Computed values

We ran PET-OMat-S (machine-learned potential) on Sn3PbS3Se (space group Cm, monoclinic) and found that its atomic volume is 26 Å³ per atom.